triclinic MnGe15Te8Se8 (No. 1) was studied in r²SCAN, where its calculated density equals 5.65 g/cm3, its energy above the convex hull of competing phases equals 75 meV/atom and its cohesion energy equals 3.24 eV atom⁻¹.
Within r2SCAN+rVV10, orthorhombic Ba5P4 (No. 64) is found to have a calculated density of 4.63 g/cm3, an energy above the convex hull of competing phases of -19 meV/atom and a cohesion energy of 4.10 eV atom⁻¹.
tetragonal CaSn4Te5 (No. 87) was studied in r2SCAN+rVV10, where its calculated density equals 5.99 g/cm3 and its cohesion energy equals 3.45 eV atom⁻¹.
monoclinic La4Nd4O7S4 (No. 8) was studied in r²SCAN, where its calculated density equals 5.92 g/cm3 and its energy above the convex hull of competing phases equals 33 meV/atom.
Within r2SCAN+rVV10, orthorhombic Sc4GeTe3 (No. 65) is found to have a calculated density of 5.45 g/cm3, an energy above the convex hull of competing phases of 13 meV/atom, a cohesion energy of 4.84 eV atom⁻¹ and a density of states at the Fermi level of 0.48 per eV per atom.
Within r²SCAN, trigonal MgPd3Ga2 (No. 164) is found to have a calculated density of 9.04 g/cm3, an energy above the convex hull of competing phases of 24 meV/atom, a cohesion energy of 3.95 eV atom⁻¹ and a density of states at the Fermi level of 0.36 per eV per atom.
delta-titanium hydride (No. 225) was studied in r²SCAN, where its calculated density equals 3.88 g/cm3, its cohesion energy equals 3.66 eV atom⁻¹ and its density of states at the Fermi level equals 0.499 per eV per atom. When TiH2 (Fm-3m) is measured, the density is 3.752 g/cm³ (fcc). When TiH2 (phase not stated) is measured, the cohesive energy is 3.59 eV per atom.
Within r²SCAN, Sc3TlB (Pm-3m) is found to have a calculated density of 5.69 g/cm3, an energy above the convex hull of competing phases of 70 meV/atom, a cohesion energy of 4.51 eV atom⁻¹ and a density of states at the Fermi level of 0.78 per eV per atom.
orthorhombic Ti2BN (No. 63) was studied in r²SCAN, where its calculated density equals 4.96 g/cm3, its energy above the convex hull of competing phases equals 19 meV/atom, its cohesion energy equals 6.53 eV atom⁻¹ and its density of states at the Fermi level equals 0.34 per eV per atom.
Within r²SCAN, tetragonal Ir3Si (No. 140) is found to have a calculated density of 18.31 g/cm3, an energy above the convex hull of competing phases of 29 meV/atom, a cohesion energy of 6.91 eV atom⁻¹ and a density of states at the Fermi level of 0.58 per eV per atom. Experiment gives it a density of 18.511 g/cm³ (X-ray).
Within r2SCAN+rVV10, rhombohedral Sn3S4 (No. 166) is found to have a calculated density of 4.89 g/cm3, an energy above the convex hull of competing phases of 97 meV/atom, a cohesion energy of 3.67 eV atom⁻¹ and a density of states at the Fermi level of 0.28 per eV per atom.
ZnV3O8 (Iba2) was studied in r²SCAN, where its calculated density equals 3.90 g/cm3, its energy above the convex hull of competing phases equals 5 meV/atom and its cohesion energy equals 5.59 eV atom⁻¹.